Computed values

Ti2MoB2 in P4/mbm, tetragonal
functional: r2SCAN
theoretical density: 6.19 g/cm³
energy relative to competing phases: 21 meV/atom
cohesion energy: 6.19 eV/atom
total density of states (TDOS) at EF: 0.47 per eV per atom

TaCo3B2 in R-3m, rhombohedral
functional: r2SCAN
theoretical density: 11.02 g/cm³
energy relative to competing phases: 15 meV/atom
cohesion energy: 6.16 eV/atom
total density of states (TDOS) at EF: 0.30 per eV per atom